Formula  Space group  Case  Theory  Remark  Os-189 anisotropic HFCC b (A∥ = a + 2b) [MHz]
corundum (alumina)  -  point defect Os_Al, charge 0, spin 1/2, about C3 symmetry, nucleus: Os with 6 O at 2.02 to 2.04 Å, part of the defect and with the most spin  PBEsol on HSE06 geometries  transition-metal guests' couplings missed their lab check; the orbital term is left out, and may be large; the isotropic part lacks core polarization  84.5
MgO  Fm-3m  Os on Mg's site, charge -1, spin 1/2, about D4h symmetry, nucleus: Os with 6 O at 2.19 to 2.43 Å, part of the defect and with the most spin  r2SCAN on HSE06 geometries  transition-metal guests' couplings missed their lab check; the orbital term is left out, and may be large; the isotropic part lacks core polarization; in a test radical the isotropic part was over 25% off the all-electron value  35.7